NiPtCoSi3 [Pmm2] by PET-OMat-S (machine-learned potential) (remark: doubtful: it relaxed to a cell whose proportions differ from the given one's by over 8%) -> lowest optical phonon at the zone centre (negative if imaginary) 94.95 cm⁻¹
Sn6NiCo [R-3] by DFT (PBEsol) -> lowest optical phonon at the zone centre (negative if imaginary) 28.09 cm⁻¹
C14H4Br6N4 [P-1] by rVV10 -> lowest optical phonon at the zone centre (negative if imaginary) 32.88 cm⁻¹
LiO2I [P42/ncm] by rev-vdW-DF2 -> lowest optical phonon at the zone centre (negative if imaginary) 72.37 cm⁻¹
RhNaS2 [P-3m1] by PET-OMat-S (machine-learned potential) -> lowest optical phonon at the zone centre (negative if imaginary) 116.8 cm⁻¹
SnLa2SrO6 [R-3] by DFT (PBEsol) -> lowest optical phonon at the zone centre (negative if imaginary) 114.7 cm⁻¹
YIG garnet by DFT (PBEsol) (remark: doubtful) -> lowest optical phonon at the zone centre (negative if imaginary) 93.01 cm⁻¹
MoFeGa [I4mm] by HSEsol (remark: doubtful) -> lowest optical phonon at the zone centre (negative if imaginary) 194.0 cm⁻¹
CuMo3V4 [P4/mmm] by PET-OMat-S (machine-learned potential) -> lowest optical phonon at the zone centre (negative if imaginary) 58.45 cm⁻¹
Au12Mn3Sc [P4/mmm] by MACE-MPA-0 (machine-learned potential) (remark: not the ground state) -> lowest optical phonon at the zone centre (negative if imaginary) 28.16 cm⁻¹
CuLa3 [Cmcm] by PET-OMat-S (machine-learned potential) -> lowest optical phonon at the zone centre (negative if imaginary) 33.00 cm⁻¹
VTaO4 [Pmc21] by r2SCAN meta-GGA -> lowest optical phonon at the zone centre (negative if imaginary) 30.30 cm⁻¹
plutonium monosulfide (PuS) [P63/mmc], initially NiAs-type by SevenNet-0 (machine-learned potential) (remark: doubtful: it relaxed to a cell whose proportions differ from the given one's by over 8%) -> lowest optical phonon at the zone centre (negative if imaginary) 57.12 cm⁻¹
Pt2SnSe6 [C2/m] by PET-MAD-S 1.6+D3(BJ) (machine-learned potential) -> lowest optical phonon at the zone centre (negative if imaginary) 62.32 cm⁻¹
Sn2PbTe3 [P-3m1] by PET-OMat-S (machine-learned potential) -> lowest optical phonon at the zone centre (negative if imaginary) -26.79 cm⁻¹
C2N4O4S3 [C2/c], under 1.5 GPa by r2SCAN+D3(BJ) -> lowest optical phonon at the zone centre (negative if imaginary) 53.13 cm⁻¹
Ni3CrSe2S2 [Cmm2] by DFT (PBEsol) -> lowest optical phonon at the zone centre (negative if imaginary) 82.13 cm⁻¹
AlFeNbMg [F-43m] by DFT (PBEsol) -> lowest optical phonon at the zone centre (negative if imaginary) 195.1 cm⁻¹, birefringence (extraordinary less ordinary index) 0.000
VTa3N5 [Cm] by MACE-MPA-0 (machine-learned potential) -> lowest optical phonon at the zone centre (negative if imaginary) 68.03 cm⁻¹
Ag2Sb2MnTe6 [C2/m] by MACE-MPA-0 (machine-learned potential) -> lowest optical phonon at the zone centre (negative if imaginary) 36.23 cm⁻¹
HfZr3O8 [P1] by MACE-MPA-0 (machine-learned potential) -> lowest optical phonon at the zone centre (negative if imaginary) 112.2 cm⁻¹
Ir2MgS6 [Cmmm] by MACE-MPA-0 (machine-learned potential) -> lowest optical phonon at the zone centre (negative if imaginary) -63.28 cm⁻¹
C16H22Br6F2N2Pb [P-1] by SevenNet-l3i5+D3(BJ) (machine-learned potential) -> lowest optical phonon at the zone centre (negative if imaginary) 11.67 cm⁻¹
neptunyl fluoride (NpO2F2) [R-3m], ε = +3% along [11-20], all other strain components zero by BEEF-vdW -> lowest optical phonon at the zone centre (negative if imaginary) 83.66 cm⁻¹